With r²SCAN, we obtain for an O atom (bonded to 1 In and 2 Ga; 3.23 Å from the defect) at an O vacancy holding two H (charge +2; as one H on metal and a hydroxyl; the missing O was bonded to 3 In and 1 Zn; nearest metals In at 1.8 Å, Zn at 2.0 Å, In at 2.4 Å, In at 2.6 Å and Ga at 3.5 Å) in a-InGaZnO4 (remark: such values missed their lab check; a learned potential made the glass; includes a lasting rearrangement of the glass) a quadrupole coupling C_Q of ¹⁷O of 4.11 MHz and a field-gradient asymmetry η of 0.33.